{"formula": "additional La atom in F-doped silica glass (SiOF) with 7% F", "case": "in the +1 charge state, mean over the most stable site of each cell", "xc": "r2SCAN meta-GGA", "remark": "the glass is a bond-switching model", "q_Bader(La) [e]": 2.25, "total magnetization [μB]": 0}
{"formula": "CH3CH2CH3/MoSi2(10-11) (hexagonal phase, Si termination)", "xc": "detailed balance with unit sticking on optB88-vdW//rev-vdW-DF2", "remark": "the same calculation in rev-vdW-DF2 missed its lab check on binding energies", "log10(k_des/s⁻¹) at 200 °C": 11.1, "log10(k_des/s⁻¹) at 300 °C": 11.7, "log10(k_des/s⁻¹) at 400 °C": 12.0}
{"formula": "gas-phase reaction CH2I2 → CH2I + I", "xc": "a collision-limit estimate on ωB97M(2)//PBE0-D3(BJ)", "remark": "not checked against measurements", "log₁₀ of the upper-bound high-pressure-limit rate coefficient in s⁻¹ at 200 °C": -6.8, "log₁₀ of the upper-bound high-pressure-limit rate coefficient in s⁻¹ at 300 °C": -2.6, "log₁₀ of the upper-bound high-pressure-limit rate coefficient in s⁻¹ at 400 °C": 0.3}
{"formula": "fluorinated α-Al2O3(0001) with 15.3 F/nm²", "case": "ligand transfer F* + SiHCl(CH3)2 → Cl* + SiHF(CH3)2, which hands Cl to a top Al atom (originally bonded to 3 O and 3 F), 1.37 nm² supercell", "xc": "r²SCAN+rVV10", "remark": "not checked against measurements; a surface atom is also pulled from its site; the product has a lower form", "ΔE_rxn (separated reactants → separated products) [eV]": 2.47, "E_des(product) [eV]": 0.90}
{"formula": "Ti in place of one Si atom 3.0 Å below the Si-terminated NiSi2(111) surface", "xc": "rev-vdW-DF2", "Ti height above the topmost atoms of the clean surface [Å]": -2.95, "shift of Ti from its lattice site [Å]": 0.09, "minimum Ti–Ni interatomic distance [Å]": 2.34, "minimum Ti–Si interatomic distance [Å]": 2.69, "q_Bader(Ti) [e]": 1.26, "largest shift in a host atom's position [Å]": 0.12}
{"formula": "wurtzite ZnO alloyed with Na and Y at 4.17% and 4.17% of the cation sites, respectively", "case": "unstressed, disorder represented by a single Zn44Na2Y2O48 quasirandom cell", "xc": "r²SCAN+rVV10", "average Born effective charge of O perpendicular to the c axis [e]": -2.08, "mean Z*_33 of O (3 ∥ c) [e]": -2.13}
{"formula": "short-circuited metal-ferroelectric-metal capacitor of P4mm PbTiO3(001) with RuO2-terminated SrRuO3(001) as the metal", "case": "17 cation planes thick, ending in PbO, cubic perovskite SrRuO3 strained to fit the film, abrupt single-domain model, with Sr in place of all the outermost cations at its top interface, polarized away from the top interface", "xc": "PBEsol on r²SCAN+rVV10 geometries", "remark": "not checked against measurements; sensitive to spin; a band edge is near the Fermi level in r2SCAN+rVV10, so carriers may spill into the film", "out-of-plane electric field in the film (negative when opposite to the polarization) [MV/cm]": -4.1}
{"formula": "gas-phase reaction MoF6 + C6H5OH → Mo(OC6H5)F5 + HF", "case": "second reactant: a molecular model of a phenolic hydroxyl; surface modeled: an oxidised carbon mask, or a resist", "xc": "ωB97X-D3(BJ)", "reaction entropy ΔS_r (298 K, 1 bar) [J/(mol K)]": -15.6, "zero-point energy difference (products minus reactants) [kJ mol⁻¹]": -6.9}
{"formula": "fourth intermediate in the aqueous cleavage of the Si-O bond of Si(OH)F2-OSiH3 (a cluster model of SiO2) by H2F3⁻", "case": "3 further explicit waters, etchant at 1 mol/L, associative path; at this point: adduct", "xc": "ωB97M-V/SMD//B3LYP-D4", "Si(central)–O(leaving) Wiberg index": 0.43, "IAO-derived charge of the silicon center [e]": 1.99, "leaving O atom charge (IAO) [e]": -0.88}
{"formula": "near-interface oxygen vacancy in a-Al2O3/a-InGaZn4O7", "case": "a-Al2O3 side, 0.1 Å from interface 1, local coordination 2 Al + 2 Zn", "xc": "HSE06 hybrid DFT", "remark": "one site in one model; one charge is only metastable; a nearby site is lower; a lower state of another sort isn't counted; not converged with the cell's size; a lower structure may be missing; this method missed its lab check", "thermodynamic charge-state transition energy (+2/0) measured from the valence band top of amorphous Al2O3 [eV]": 2.61, "CTL (+2/0) depth below the a-Al2O3 CBM [eV]": 2.82}
{"formula": "the reaction Ta(N(CH3)2)3(NH)* → Ta(N(CH3)2)3* + NH* on N-terminated ε-TaN(10-11)", "xc": "rev-vdW-DF2", "remark": "this method puts whole depositions too far uphill", "ΔE_r (each adsorbed species calculated separately) [eV]": 0.07}
{"formula": "bismuth at the coincidence-lattice interface of copper (111) with the nitrogen-terminated (111) face of TiN", "case": "on the most strongly compressed Cu site, 0.66 nm²/solute, 4:3 matched surface cells, rotated 30°, TiN strained by -2.4%/-2.4%", "xc": "r2SCAN meta-GGA", "remark": "not checked against measurements; an idealized interface, with no sites tried inside the TiN", "segregation energy relative to a substitutional site in bulk Cu (negative = favorable segregation) [eV]": 0.67}